Crystal & System & Method & Remark & A$_{iso}$(29Si) of the atom with the highest spin population, q = +1 [MHz] \\
\hline
Si at the C site near the interface of nitrided SiO$_{2}$ over 4H-SiC(11$\bar{2}$0) & 4H-SiC side of interface 2, depth 3.8 Å, site with 4 Si neighbors & HSE & one site in one model; this method missed its lab check & -6.7 \\